Simulation summary

Task: estimate the hybrid DFT (HSE06) result for Pd$_4$Mo$_4$VTi$_3$ (Pmm2, #25) (remark: doubtful: it includes the strain energy of another functional's geometry).
Answer: E − E(I4mm ordering) -0.654 meV/atom

Q: What does hybrid DFT (HSE06) give for HfZrTi2As2 (Cmcm) (remark: doubtful: it includes the strain energy of another functional's geometry)?
A: The E − E(I4mm ordering) is 0.069 meV/atom.

Q: What does DFT-LDA give for GaAlPd$_5$Ca (Cmmm, #65) (remark: doubtful: it includes the strain energy of another functional's geometry)?
A: The E − E(I4mm ordering) is 0.474 meV/atom.

Q: What does SOGGA give for ScHf$_3$Ge$_4$Sb$_4$ (Pmm2, #25) (remark: doubtful: it includes the strain energy of another functional's geometry)?
A: The E − E(I4mm ordering) is 1.820 meV/atom.

Task: estimate the hybrid DFT (HSE06) result for Ru$_4$Nb$_4$CN$_3$ (Pmm2, #25) (remark: doubtful: it includes the strain energy of another functional's geometry).
Answer: E − E(I4mm ordering) -3.659 meV/atom

Q: What does rSCAN give for Ru$_2$SrGeAs (Cm, #8) (remark: doubtful: it includes the strain energy of another functional's geometry)?
A: The E − E(I4mm ordering) is 3.684 meV/atom.